Simulation summary

r²SCAN run on B diffusion along the coincidence interface of Cu(111) with bcc Ta(110), matched at 14:10 surface cells, rotated by 10.2°, Ta strained by 3.1% and -2.7% (remark: this method missed its lab check; an idealized interface) finished: Em of interstitial B along [-101] = 1.45 eV, Em of interstitial B along [1-21] = 1.45 eV